DFT results

r2SCAN+rVV10 run on vacancy-compensated Cr-doped Pca2₁ Hf₀.₅Zr₀.₅O₂, Cr on 18.8% of cation sites and vacancies on 4.69% of O sites, zero external stress, random alloy modelled by one Hf₁₃Zr₁₃Cr₆O₆₁ SQS finished: average Bader charge of Cr = 1.87 e, average Bader charge of Hf = 2.71 e, average Bader charge of Zr = 2.68 e, average Bader charge of O = -1.33 e
r2SCAN+rVV10 run on vacancy-compensated Cr-doped Pca2₁ HfO₂, Cr on 18.8% of cation sites and vacancies on 4.69% of O sites, zero external stress, random alloy modelled by one Hf₂₆Cr₆O₆₁ SQS finished: average Bader charge of Cr = 1.87 e, average Bader charge of Hf = 2.72 e, average Bader charge of O = -1.34 e
r2SCAN+rVV10 run on Hf₀.₅Zr₀.₅O₂ in the tetragonal P42/nmc structure with Cr replacing 6.25% of the cations, charge-balanced by vacancies on 1.56% of the O sites, zero external stress, random alloy modelled by one Hf₁₅Zr₁₅Cr₂O₆₃ SQS (remark: the tetragonal cell is distorted, and is tetragonal only on average) finished: average Bader charge of Cr = 1.87 e, average Bader charge of Hf = 2.73 e, average Bader charge of Zr = 2.70 e, average Bader charge of O = -1.35 e
r2SCAN+rVV10 run on antipolar orthorhombic (Pbca) ZrO2 with Cr on 6.25% of the cation sites and compensating vacancies on 1.56% of the O sites, stress-free, one quasi-random Zr30Cr2O63 cell finished: average Bader charge of Cr = 1.88 e, average Bader charge of Zr = 2.69 e, average Bader charge of O = -1.34 e
r2SCAN+rVV10 run on O-deficient, Cr-doped monoclinic Hf₀.₅Zr₀.₅O₂ (P21/c), 12.5% of cation sites holding Cr and 3.12% of O sites empty for charge neutrality, zero external stress, random alloy modelled by one Hf₁₄Zr₁₄Cr₄O₆₂ SQS finished: average Bader charge of Cr = 1.86 e, average Bader charge of Hf = 2.71 e, average Bader charge of Zr = 2.68 e, average Bader charge of O = -1.34 e